DFT results

Calculations on TaPd12Au3 (P4/mmm) with r2SCAN meta-GGA yield a N_5d(EF) of Ta in states/(eV·Ta atom) of 0.47, a N_4d(EF) of Pd in states/(eV·Pd atom) of 0.82 and a N_5d(EF) of Au in states/(eV·Au atom) of 0.21.
Calculations on rhombohedral SrIrO₃ (No. 167) with r2SCAN meta-GGA yield a N_4d(EF) of Sr in states/(eV·Sr atom) of 0.039, a N_5d(EF) of Ir in states/(eV·Ir atom) of 1.09 and a N_2p(EF) of O in states/(eV·O atom) of 0.22.
With r2SCAN meta-GGA, we obtain for VPd6Tl (P4/mmm) a N_3d(EF) of V in states/(eV·V atom) of 1.09, a N_4d(EF) of Pd in states/(eV·Pd atom) of 0.48, a N_6s(EF) of Tl in states/(eV·Tl atom) of 0.034 and a N_6p(EF) of Tl in states/(eV·Tl atom) of 0.093.
Calculations on Ca3Rh4Ge4 (I-43m) with r2SCAN meta-GGA yield a N_3d(EF) of Ca in states/(eV·Ca atom) of 0.27, a N_4d(EF) of Rh in states/(eV·Rh atom) of 0.37, a N_4s(EF) of Ge in states/(eV·Ge atom) of 0.040 and a N_4p(EF) of Ge in states/(eV·Ge atom) of 0.33.
Calculations on monoclinic Ca₈IrBi₂ (No. 12) with r2SCAN meta-GGA yield a N_3d(EF) of Ca in states/(eV·Ca atom) of 0.33, a N_5d(EF) of Ir in states/(eV·Ir atom) of 0.14, a N_6s(EF) of Bi in states/(eV·Bi atom) of 0.008 and a N_6p(EF) of Bi in states/(eV·Bi atom) of 0.14.
Calculations on hexagonal Y₃IrPd₂In₃ (No. 189) with r2SCAN meta-GGA yield a N_4d(EF) of Y in states/(eV·Y atom) of 1.00, a N_5d(EF) of Ir in states/(eV·Ir atom) of 0.47, a N_4d(EF) of Pd in states/(eV·Pd atom) of 0.15, a N_5s(EF) of In in states/(eV·In atom) of 0.032 and a N_5p(EF) of In in states/(eV·In atom) of 0.63.
Calculations on monoclinic La₃RhAu₂ (No. 12) with r2SCAN meta-GGA yield a N_5d(EF) of La in states/(eV·La atom) of 0.61, a N_4f(EF) of La in states/(eV·La atom) of 0.077, a N_4d(EF) of Rh in states/(eV·Rh atom) of 0.081 and a N_5d(EF) of Au in states/(eV·Au atom) of 0.029.
Calculations on tetragonal Ho₅Os₄Ge₁₀ (No. 127) with r2SCAN meta-GGA yield a N_5d(EF) of Ho in states/(eV·Ho atom) of 0.41, a N_5d(EF) of Os in states/(eV·Os atom) of 0.92, a N_4s(EF) of Ge in states/(eV·Ge atom) of 0.039 and a N_4p(EF) of Ge in states/(eV·Ge atom) of 0.31.
With r2SCAN meta-GGA, we obtain for tetragonal V₄Fe₅Zn (No. 123) a N_3d(EF) of V in states/(eV·V atom) of 0.62, a N_3d(EF) of Fe in states/(eV·Fe atom) of 0.98 and a N_3d(EF) of Zn in states/(eV·Zn atom) of 0.023.
With r2SCAN meta-GGA, we obtain for hexagonal LuPdAl (No. 189) a N_5d(EF) of Lu in states/(eV·Lu atom) of 0.73, a N_4f(EF) of Lu in states/(eV·Lu atom) of 0.003, a N_4d(EF) of Pd in states/(eV·Pd atom) of 0.18 and a N_3p(EF) of Al in states/(eV·Al atom) of 0.57.
With r2SCAN meta-GGA, we obtain for orthorhombic CaAg₄Si₂ (No. 65) a N_3d(EF) of Ca in states/(eV·Ca atom) of 0.28, a N_4d(EF) of Ag in states/(eV·Ag atom) of 0.056 and a N_3p(EF) of Si in states/(eV·Si atom) of 0.40.
Calculations on Ba2SrGe2 (Immm) with r2SCAN meta-GGA yield a N_5d(EF) of Ba in states/(eV·Ba atom) of 0.072, a N_4d(EF) of Sr in states/(eV·Sr atom) of 0.064, a N_4s(EF) of Ge in states/(eV·Ge atom) of 0.004 and a N_4p(EF) of Ge in states/(eV·Ge atom) of 0.13.
Calculations on ThAs (Pm-3m) with r2SCAN meta-GGA yield a N_6d(EF) of Th in states/(eV·Th atom) of 0.73, a N_5f(EF) of Th in states/(eV·Th atom) of 0.16, a N_4s(EF) of As in states/(eV·As atom) of 0.001 and a N_4p(EF) of As in states/(eV·As atom) of 0.076.
Calculations on Mn3IrSi (P213) with r2SCAN meta-GGA yield a N_3d(EF) of Mn in states/(eV·Mn atom) of 0.43, a N_5d(EF) of Ir in states/(eV·Ir atom) of 0.22 and a N_3p(EF) of Si in states/(eV·Si atom) of 0.16.
Calculations on MoCrFe4 (F-43m) with r2SCAN meta-GGA yield a N_4d(EF) of Mo in states/(eV·Mo atom) of 0.55, a N_3d(EF) of Cr in states/(eV·Cr atom) of 0.59 and a N_3d(EF) of Fe in states/(eV·Fe atom) of 0.47.
Calculations on rhombohedral Sc₄CoRu₂Ga (No. 166) with r2SCAN meta-GGA yield a N_3d(EF) of Sc in states/(eV·Sc atom) of 0.43, a N_3d(EF) of Co in states/(eV·Co atom) of 0.34, a N_4d(EF) of Ru in states/(eV·Ru atom) of 0.36, a N_4s(EF) of Ga in states/(eV·Ga atom) of 0.060 and a N_4p(EF) of Ga in states/(eV·Ga atom) of 0.52.
With r2SCAN meta-GGA, we obtain for hexagonal Ti₆FeZn₂ (No. 189) a N_3d(EF) of Ti in states/(eV·Ti atom) of 1.36, a N_3d(EF) of Fe in states/(eV·Fe atom) of 0.66 and a N_3d(EF) of Zn in states/(eV·Zn atom) of 0.032.
With r2SCAN meta-GGA, we obtain for tetragonal BaYTl₂ (No. 123) a N_5d(EF) of Ba in states/(eV·Ba atom) of 0.46, a N_4d(EF) of Y in states/(eV·Y atom) of 0.91, a N_6s(EF) of Tl in states/(eV·Tl atom) of 0.050 and a N_6p(EF) of Tl in states/(eV·Tl atom) of 0.44.
With r2SCAN meta-GGA, we obtain for hexagonal Zr₉Mo₄Co (No. 194) a N_4d(EF) of Zr in states/(eV·Zr atom) of 0.77, a N_4d(EF) of Mo in states/(eV·Mo atom) of 0.75 and a N_3d(EF) of Co in states/(eV·Co atom) of 0.66.
Calculations on MnFeTe4 (P2/m) with r²SCAN+rVV10 yield a N_3d(EF) of Mn in states/(eV·Mn atom) of 0.24, a N_3d(EF) of Fe in states/(eV·Fe atom) of 0.44, a N_5s(EF) of Te in states/(eV·Te atom) of 0.012 and a N_5p(EF) of Te in states/(eV·Te atom) of 0.48.
Calculations on LaAgZn (C2/m) with r2SCAN meta-GGA yield a N_5d(EF) of La in states/(eV·La atom) of 1.21, a N_4f(EF) of La in states/(eV·La atom) of 0.14, a N_4d(EF) of Ag in states/(eV·Ag atom) of 0.048 and a N_3d(EF) of Zn in states/(eV·Zn atom) of 0.008.
Calculations on tetragonal LaPd₂Al₉ (No. 141) with r2SCAN meta-GGA yield a N_5d(EF) of La in states/(eV·La atom) of 0.53, a N_4f(EF) of La in states/(eV·La atom) of 0.20, a N_4d(EF) of Pd in states/(eV·Pd atom) of 0.18 and a N_3p(EF) of Al in states/(eV·Al atom) of 0.21.
Calculations on tetragonal V₂Ru₃Ga (No. 123) with r2SCAN meta-GGA yield a N_3d(EF) of V in states/(eV·V atom) of 1.21, a N_4d(EF) of Ru in states/(eV·Ru atom) of 0.42, a N_4s(EF) of Ga in states/(eV·Ga atom) of 0.021 and a N_4p(EF) of Ga in states/(eV·Ga atom) of 0.048.
Calculations on monoclinic La₈In₃ (No. 12) with r2SCAN meta-GGA yield a N_5d(EF) of La in states/(eV·La atom) of 1.04, a N_4f(EF) of La in states/(eV·La atom) of 0.11, a N_5s(EF) of In in states/(eV·In atom) of 0.019 and a N_5p(EF) of In in states/(eV·In atom) of 0.30.